First-principles data

When Cr2CsO6 (#227) is calculated with GGA-PBE, the heat of formation is -1.61 eV/atom. We ran MACE-MPA-0 (machine-learned potential) on a 2D sheet of Mn2PVS6 and found that its heat of formation is -0.46 eV/atom. We ran PBE+U on Cr3Te2O10 (#2) and found that its heat of formation is -1.76 eV/atom. When ScB6N7 (#42) is calculated with LDA (remark: doubtful: it includes the strain energy of another functional's geometry), the heat of formation is -1.35 eV/atom.